We ran r2SCAN on orthorhombic Ba2LuGaSe5 (Cmc21) and found that its calculated band gap is 1.51 eV.